| Compound | Space group | System | Method | Mean atomic volume [Å3/atom] |
|---|---|---|---|---|
| CdSn4SeTe4 | I4mm | - | PET-OMAD-S (machine-learned potential) | 29 |
| In₃Ga₂P₂Sb₃ | C2 | +1.6% equibiaxial strain in (010) | HISS | 28 |